DFT results

crystal	case	functional	remark	result
aqueous oxidation of the Si-H bond of Si(SiH3)3-H (a cluster model of silicon) by H2O2 with H3O⁺	3 further explicit waters, etchant at 1 mol/L, its parts already together, one-step oxidation	ωB97M-V/SMD//B3LYP-D4	this method missed its lab check	Eel(reactant complex) − Eel(separated reactants) -23.2 kJ/mol; electronic energy of the post-reaction complex with respect to the separated reactants -440.4 kJ/mol
the aqueous cleavage of the Si-N bond of Si(NH2)3-N(SiH3)2 (a cluster model of silicon nitride) by HF with HCl	3 further explicit waters, etchant at 1 mol/L, its parts already together, associative path	ωB97M-V/SMD//B3LYP-D4	this method missed its lab check	Eel(reactant complex) − Eel(separated reactants) -101.5 kJ/mol; electronic energy of TS1 (Si–O bond formation) relative to the isolated reactants -95.6 kJ/mol; electronic energy of INT1 (adduct) relative to the isolated reactants -122.1 kJ/mol; Eel(TS2, 2 H transfers) − Eel(separated reactants) -113.1 kJ/mol; Eel(INT2, adduct) − Eel(separated reactants) -177.0 kJ/mol; relative electronic energy of TS3 (H transfer, separated reactants set to zero) -153.8 kJ/mol
aqueous cleavage of the In-O bond of In(OH)2(H2O)-OSn(OH)3 (a cluster model of an oxide of In, Ga, Zn or Sn, such as IGZO or ITO) by F⁻	3 further explicit waters, etchant at 1 mol/L, a path on which the metal first binds the new group	ωB97M-V/SMD//B3LYP-D4	this method missed its lab check; includes the metal's uptake of water; the metal may hold too few waters; forms with a further bridge, which can be much lower, were left out	Eel(reactant complex) − Eel(separated reactants) -174.6 kJ/mol; electronic energy of TS1 (In–F bond formation) relative to the isolated reactants -137.8 kJ/mol; electronic energy, with respect to the isolated reactants, of the intermediate with the bond unbroken and a new group other than H2O bound to the metal centre -191.2 kJ/mol; electronic energy of the second saddle point (In-O breaking) relative to the separated-reactant asymptote -146.5 kJ/mol; electronic energy of the post-reaction complex with respect to the separated reactants -151.6 kJ/mol
aq. H2O2 oxidation of SiH(GeH3)(SiH3)-GeH3 (Si-Ge bond, SiGe cluster model)	3 further explicit waters, etchant at 1 mol/L, multistep oxidation	ωB97M-V/SMD//B3LYP-D4	this method missed its lab check	Eel(reactant complex) − Eel(separated reactants) -23.5 kJ/mol; electronic energy of TS1 (Si–O bond formation and 2 H transfers) relative to the separated reactants 57.6 kJ/mol; relative electronic energy of the adduct intermediate (separated reactants set to zero) 54.8 kJ/mol; electronic energy of the second transition state relative to the separated reactants (Ge-O forms, Si-Ge breaks, O-O breaks and 2 H transfers) 84.7 kJ/mol; electronic energy of the post-reaction complex with respect to the separated reactants -442.2 kJ/mol
the aqueous cleavage of the B-O bond of [B(OH)2F-OSiH3]⁻ (a cluster model of borosilicate glass) by water (helped by H3PO4)	3 further explicit waters, etchant at 1 mol/L, dissociative path	ωB97M-V/SMD//B3LYP-D4	this method missed its lab check	Eel(reactant complex) − Eel(separated reactants) -61.2 kJ/mol; electronic energy of the first transition state relative to the separated reactants (B-O breaks) -39.0 kJ/mol; electronic energy of the intermediate relative to the separated reactants (with the bond broken and nothing in its place) -53.8 kJ/mol; relative electronic energy of TS2 (B–O bond forming, separated reactants = 0) -39.2 kJ/mol; electronic energy of the post-reaction complex with respect to the separated reactants -60.2 kJ/mol
HF-mediated Si–N bond cleavage in the Si(NH2)F2-NH2 cluster model of SiN_x in water	3 further explicit waters, etchant at 1 mol/L, associative path	ωB97M-V/SMD//B3LYP-D4	this method missed its lab check	Eel(reactant complex) − Eel(separated reactants) -26.6 kJ/mol; electronic energy of TS1 (Si–O bond formation and H transfer) relative to the separated reactants -15.2 kJ/mol; electronic energy of INT1 (adduct) relative to the isolated reactants -56.3 kJ/mol; Eel(TS2, 2 H transfers) − Eel(separated reactants) -44.6 kJ/mol; Eel(INT2, adduct) − Eel(separated reactants) -88.6 kJ/mol; relative electronic energy of TS3 (transfer of 2 H, separated reactants = 0) -73.4 kJ/mol
Si–C acid hydrolysis by H3O⁺(aq) in SiC or SiCO modeled as a Si(OH)F2-CH2SiH3 cluster	3 further explicit waters, etchant at 1 mol/L, associative path	ωB97M-V/SMD//B3LYP-D4	this method missed its lab check; probably too high, as the hydronium must stay beside the bond	Eel(reactant complex) − Eel(separated reactants) -32.4 kJ/mol; electronic energy of TS1 (Si–O bond formation) relative to the isolated reactants -12.3 kJ/mol; relative electronic energy of TS2 (Si–C scission with 3 H transfers, separated reactants = 0) 120.3 kJ/mol; electronic energy of the post-reaction complex with respect to the separated reactants -96.6 kJ/mol
aqueous cleavage of the Si-Si bond of SiF-Si across the dimer of a nine-atom cage cut from Si(100) and capped with H (a cluster model of silicon) by F⁻	3 further explicit waters, etchant at 1 mol/L, associative path	ωB97M-V/SMD//B3LYP-D4	this method missed its lab check	Eel(reactant complex) − Eel(separated reactants) -25.6 kJ/mol; electronic energy of TS1 (Si–F bond formation) relative to the isolated reactants -36.5 kJ/mol; electronic energy of INT1 (adduct) relative to the isolated reactants -49.8 kJ/mol; electronic energy of IM2 (bond cleaved, new group attached to the centre) with respect to the isolated reactants -40.3 kJ/mol; electronic energy of the third intermediate relative to the separated reactants (with the bond broken and a new group on the center) -46.3 kJ/mol; electronic energy of the 4th TS (H is transferred) minus the sum of the electronic energies of the isolated reactants -22.4 kJ/mol
splitting of the germanium–hydrogen bond of Ge(GeH3)2(SiH3)–H (a cluster mimicking SiGe) by solvent water	3 further explicit waters, in pure water, direct path with no adduct	ωB97M-V/SMD//B3LYP-D4	this method missed its lab check	Eel(reactant complex) − Eel(separated reactants) -24.9 kJ/mol; electronic energy of the transition state relative to the separated reactants (Ge-O forms, Ge-H breaks and 4 H transfers) 153.6 kJ/mol; electronic energy of the post-reaction complex with respect to the separated reactants 3.3 kJ/mol
acidic Sn–O hydrolysis (cluster: Sn(OH)3-OSn(OH)3, model for: SnO2, etchant: aq. H3O⁺)	3 further explicit waters, etchant at 1 mol/L, hydrolysis	ωB97M-V/SMD//B3LYP-D4	this method missed its lab check; includes the metal's uptake of water; the metal may hold too few waters; forms with a further bridge, which can be much lower, were left out	Eel(reactant complex) − Eel(separated reactants) -168.6 kJ/mol; ΔE‡ for Sn–O cleavage relative to separated reactants -118.9 kJ/mol; electronic energy of the post-reaction complex with respect to the separated reactants -145.4 kJ/mol
breaking of the silicon–silicon bond in SiH(GeH3)(SiH3)-SiH3 (a molecular model of SiGe) by reaction with liquid water	3 further explicit waters, in pure water, direct path with no adduct	ωB97M-V/SMD//B3LYP-D4	this method missed its lab check	Eel(reactant complex) − Eel(separated reactants) -22.4 kJ/mol; electronic energy of the transition state relative to the separated reactants (Si-O forms, Si-Si breaks and 4 H transfers) 105.8 kJ/mol; electronic energy of the post-reaction complex with respect to the separated reactants -71.8 kJ/mol
the aqueous oxidation of the Ge-Si bond of Ge(SiH3)(OH)2-SiH3 (a cluster model of SiGe) by H2O2 with NH3	3 further explicit waters, etchant at 1 mol/L, its parts already together, multistep oxidation	ωB97M-V/SMD//B3LYP-D4	this method missed its lab check	Eel(reactant complex) − Eel(separated reactants) -44.7 kJ/mol; electronic energy of TS1 (Si–O bond formation and H transfer) relative to the separated reactants -8.7 kJ/mol; electronic energy of the first intermediate relative to the separated reactants (with the bond whole) -53.2 kJ/mol; electronic energy of the second saddle point (Ge-Si breaking) relative to the separated-reactant asymptote -28.0 kJ/mol; electronic energy of the second intermediate relative to the separated reactants (with the bond broken and nothing in its place) -56.9 kJ/mol; electronic energy of the third transition state relative to the separated reactants (Ge-O forms, Si-O forms and O-O breaks) -2.0 kJ/mol
aqueous oxidation of the Si-H bond of Si(BH3⁻)(SiH3)(OH)-H (a cluster model of silicon with boron) by peracetic acid	3 further explicit waters, etchant at 1 mol/L, one-step oxidation	ωB97M-V/SMD//B3LYP-D4	this method missed its lab check	Eel(reactant complex) − Eel(separated reactants) -42.1 kJ/mol; electronic energy of the transition state relative to the separated reactants (Si-O forms, H-O forms, Si-H breaks and O-O breaks) 48.4 kJ/mol; electronic energy of the post-reaction complex with respect to the separated reactants -488.0 kJ/mol
aqueous cleavage of the Ti-N bond of Ti(OH)3-NHTi(OH)3 (a cluster model of the oxidised surface of a nitride of Ti) by NH2OH (by its O)	3 further explicit waters, etchant at 1 mol/L, a path on which the metal first binds the new group	ωB97M-V/SMD//B3LYP-D4	this method missed its lab check; includes the metal's uptake of water; the metal may hold too few waters; forms with a further bridge, which can be much lower, were left out	Eel(reactant complex) − Eel(separated reactants) -85.1 kJ/mol; electronic energy of TS1 (Ti–O bond formation) relative to the isolated reactants -75.4 kJ/mol; electronic energy of INT1 (scissile bond intact, new group other than water bound to the metal) relative to the isolated reactants -72.1 kJ/mol; electronic energy of TS2 (H transfer) relative to the separated reactants -76.3 kJ/mol; electronic energy of the second intermediate (bond intact, new non-water ligand on the metal) relative to separated reactants -121.4 kJ/mol; electronic energy of the post-reaction complex with respect to the separated reactants -174.3 kJ/mol
Nb–N bond breaking by HF2⁻(aq) in the NbO(OH)2-NHNbO(OH)2 cluster model of an oxidized Nb nitride surface	3 further explicit waters, etchant at 1 mol/L, a path on which the metal first binds the new group	ωB97M-V/SMD//B3LYP-D4	this method missed its lab check; includes the metal's uptake of water; the metal may hold too few waters; forms with a further bridge, which can be much lower, were left out	Eel(reactant complex) − Eel(separated reactants) -135.0 kJ/mol; electronic energy of TS1 (Nb–F bond formation) relative to the isolated reactants -106.2 kJ/mol; electronic energy of INT1 (scissile bond intact, new group other than water bound to the metal) relative to the isolated reactants -197.8 kJ/mol; relative electronic energy of TS2 (Nb–F bond forming, separated reactants = 0) -188.1 kJ/mol; electronic energy of the second intermediate (bond intact, new non-water ligand on the metal) relative to separated reactants -208.7 kJ/mol; electronic energy of the post-reaction complex with respect to the separated reactants -225.5 kJ/mol
the aqueous cleavage of the Si-N bond of Si(NH2)2F-NHSiH3 (a cluster model of silicon nitride) by HF2⁻	3 further explicit waters, etchant at 1 mol/L, associative path	ωB97M-V/SMD//B3LYP-D4	this method missed its lab check	Eel(reactant complex) − Eel(separated reactants) -44.9 kJ/mol; electronic energy of TS1 (Si–F bond formation) relative to the isolated reactants -32.6 kJ/mol; electronic energy of INT1 (adduct) relative to the isolated reactants -110.1 kJ/mol; relative electronic energy of TS2 (Si–F bond forming, separated reactants = 0) -56.4 kJ/mol; Eel(INT2, adduct) − Eel(separated reactants) -105.9 kJ/mol; relative electronic energy of TS3 (H transfer, separated reactants set to zero) -74.8 kJ/mol